UTl$_{2}$F$_{6}$ in #71 was studied in r2SCAN+U, where its elastic constant C$_{11}$ equals 89.6 GPa, its elastic constant C$_{12}$ equals 34.0 GPa, its elastic constant C$_{13}$ equals 24.2 GPa, its elastic constant C$_{22}$ equals 58.2 GPa, its elastic constant C$_{23}$ equals 41.1 GPa and its elastic constant C$_{33}$ equals 48.2 GPa. Within DFT-r2SCAN, MoLaO$_{5}$ in #14 is found to have an elastic constant C$_{46}$ of 5.5 GPa. Ta$_{2}$TiSi$_{2}$ in #127 was studied in DFT-r2SCAN, where its elastic constant C$_{11}$ equals 388 GPa, its elastic constant C$_{12}$ equals 103 GPa, its elastic constant C$_{13}$ equals 133 GPa, its elastic constant C$_{33}$ equals 339 GPa, its elastic constant C$_{44}$ equals 159 GPa and its elastic constant C$_{66}$ equals 135 GPa. Within DFT-r2SCAN, N$_{2}$H$_{7}$Zn$_{4}$P$_{3}$O$_{12}$ in #2 is found to have an elastic constant C$_{24}$ of -0.7 GPa, an elastic constant C$_{25}$ of 3.5 GPa, an elastic constant C$_{26}$ of 1.9 GPa, an elastic constant C$_{34}$ of -6.5 GPa, an elastic constant C$_{35}$ of -1.6 GPa and an elastic constant C$_{36}$ of -1.7 GPa. K$_{2}$HgCl$_{4}$·H$_{2}$O in #55 was studied in DFT-r2SCAN, where its elastic constant C$_{11}$ equals 29.1 GPa, its elastic constant C$_{12}$ equals 11.8 GPa, its elastic constant C$_{13}$ equals 12.2 GPa, its elastic constant C$_{22}$ equals 35.8 GPa, its elastic constant C$_{23}$ equals 14.1 GPa and its elastic constant C$_{33}$ equals 24.7 GPa. Within DFT-r2SCAN, PtCuTeO$_{6}$ in #15 is found to have an elastic constant C$_{44}$ of 21.9 GPa, an elastic constant C$_{55}$ of 46.7 GPa, an elastic constant C$_{66}$ of 77.6 GPa, an elastic constant C$_{15}$ of 46.3 GPa, an elastic constant C$_{25}$ of -9.7 GPa and an elastic constant C$_{35}$ of 36.8 GPa. Within DFT-r2SCAN, Mn$_{3}$GeC in #63 is found to have an elastic constant C$_{11}$ of 236 GPa, an elastic constant C$_{12}$ of 83.6 GPa, an elastic constant C$_{13}$ of 74.9 GPa, an elastic constant C$_{22}$ of 190 GPa, an elastic constant C$_{23}$ of 84.9 GPa and an elastic constant C$_{33}$ of 238 GPa. Rh$_{9}$Fe$_{2}$Cr in #123 was studied in DFT-r2SCAN, where its elastic constant C$_{11}$ equals 353 GPa, its elastic constant C$_{12}$ equals 187 GPa, its elastic constant C$_{13}$ equals 185 GPa, its elastic constant C$_{33}$ equals 351 GPa, its elastic constant C$_{44}$ equals 170 GPa and its elastic constant C$_{66}$ equals 173 GPa. Within DFT-r2SCAN, RhCu$_{2}$Se$_{4}$ in #10 is found to have an elastic constant C$_{11}$ of 149 GPa, an elastic constant C$_{12}$ of 52.5 GPa, an elastic constant C$_{13}$ of 46.8 GPa, an elastic constant C$_{22}$ of 134 GPa, an elastic constant C$_{23}$ of 89.1 GPa and an elastic constant C$_{33}$ of 129 GPa. Within DFT-r2SCAN, HfMg$_{2}$BiO$_{6}$ in #146 is found to have an elastic constant C$_{11}$ of 266 GPa, an elastic constant C$_{12}$ of 110 GPa, an elastic constant C$_{13}$ of 81.0 GPa, an elastic constant C$_{33}$ of 202 GPa, an elastic constant C$_{44}$ of 79.4 GPa and an elastic constant C$_{14}$ of 2.6 GPa. Within DFT-r2SCAN, CoRbC$_{4}$O$_{4}$ in #15 is found to have an elastic constant C$_{46}$ of -0.4 GPa. NiAs-type zirconium monotelluride was studied in DFT-r2SCAN, where its elastic constant C$_{11}$ equals 130 GPa, its elastic constant C$_{12}$ equals 69.9 GPa, its elastic constant C$_{13}$ equals 78.6 GPa, its elastic constant C$_{33}$ equals 201 GPa and its elastic constant C$_{44}$ equals 112 GPa. Within DFT-r2SCAN, Mg2ZrIr3 in Cmmm is found to have an elastic constant C$_{11}$ of 309 GPa, an elastic constant C$_{12}$ of 93.4 GPa, an elastic constant C$_{13}$ of 125 GPa, an elastic constant C$_{22}$ of 307 GPa, an elastic constant C$_{23}$ of 126 GPa and an elastic constant C$_{33}$ of 279 GPa. Within r2SCAN+rVV10, BiLa$_{6}$Se$_{5}$ in #12 is found to have an elastic constant C$_{11}$ of 116 GPa, an elastic constant C$_{12}$ of 38.3 GPa, an elastic constant C$_{13}$ of 56.6 GPa, an elastic constant C$_{22}$ of 117 GPa, an elastic constant C$_{23}$ of 57.3 GPa and an elastic constant C$_{33}$ of 97.7 GPa. Within DFT-r2SCAN, NbPdPt in Cmcm is found to have an elastic constant C$_{11}$ of 388 GPa, an elastic constant C$_{12}$ of 164 GPa, an elastic constant C$_{13}$ of 143 GPa, an elastic constant C$_{22}$ of 394 GPa, an elastic constant C$_{23}$ of 160 GPa and an elastic constant C$_{33}$ of 420 GPa. Within DFT-r2SCAN, Ti3NiIr2GaAl2 in Amm2 is found to have an elastic constant C$_{44}$ of 91.4 GPa, an elastic constant C$_{55}$ of 108 GPa and an elastic constant C$_{66}$ of 108 GPa. Within DFT-r2SCAN, Al$_{8}$IrZr$_{2}$ in #123 is found to have an elastic constant C$_{11}$ of 227 GPa, an elastic constant C$_{12}$ of 56.3 GPa, an elastic constant C$_{13}$ of 70.9 GPa, an elastic constant C$_{33}$ of 228 GPa, an elastic constant C$_{44}$ of 78.8 GPa and an elastic constant C$_{66}$ of 64.0 GPa. Within DFT-r2SCAN, BaLa2WO7 in P21/c is found to have an elastic constant C$_{44}$ of 48.6 GPa, an elastic constant C$_{55}$ of 61.8 GPa, an elastic constant C$_{66}$ of 66.3 GPa, an elastic constant C$_{15}$ of -12.8 GPa, an elastic constant C$_{25}$ of -4.2 GPa and an elastic constant C$_{35}$ of -13.5 GPa. BiAu$_{4}$Ca$_{5}$ in #123 was studied in DFT-r2SCAN, where its elastic constant C$_{11}$ equals 73.8 GPa, its elastic constant C$_{12}$ equals 42.6 GPa, its elastic constant C$_{13}$ equals 39.4 GPa, its elastic constant C$_{33}$ equals 78.2 GPa, its elastic constant C$_{44}$ equals 23.3 GPa and its elastic constant C$_{66}$ equals 16.4 GPa. Within r2SCAN+rVV10, Ta$_{2}$Se$_{8}$I in #97 is found to have an elastic constant C$_{11}$ of 40.5 GPa, an elastic constant C$_{12}$ of 19.6 GPa, an elastic constant C$_{13}$ of 7.1 GPa, an elastic constant C$_{33}$ of 123 GPa, an elastic constant C$_{44}$ of 2.4 GPa and an elastic constant C$_{66}$ of 23.2 GPa. When it is measured, the C44 is 1.4 GPa (single crystal, near the Peierls transition temperature range (260 K), ultrasonic). Within r2SCAN+rVV10, MnAg$_{2}$P$_{2}$S$_{6}$ in #15 is found to have an elastic constant C$_{46}$ of -0.4 GPa. AuAgTe in #12 was studied in r2SCAN+rVV10, where its elastic constant C$_{11}$ equals 68.6 GPa, its elastic constant C$_{12}$ equals 27.2 GPa, its elastic constant C$_{13}$ equals 35.0 GPa, its elastic constant C$_{22}$ equals 46.7 GPa, its elastic constant C$_{23}$ equals 47.9 GPa and its elastic constant C$_{33}$ equals 89.0 GPa. Pt$_{2}$Rh$_{3}$Nb$_{4}$ in #12 was studied in DFT-r2SCAN, where its elastic constant C$_{11}$ equals 381 GPa, its elastic constant C$_{12}$ equals 182 GPa, its elastic constant C$_{13}$ equals 166 GPa, its elastic constant C$_{22}$ equals 311 GPa, its elastic constant C$_{23}$ equals 226 GPa and its elastic constant C$_{33}$ equals 326 GPa. BaCr$_{2}$O$_{7}$ (barium dichromate) in #15 was studied in DFT-r2SCAN, where its elastic constant C$_{44}$ equals 13.0 GPa, its elastic constant C$_{55}$ equals 19.4 GPa, its elastic constant C$_{66}$ equals 20.5 GPa, its elastic constant C$_{15}$ equals -0.3 GPa, its elastic constant C$_{25}$ equals -5.2 GPa and its elastic constant C$_{35}$ equals -4.1 GPa.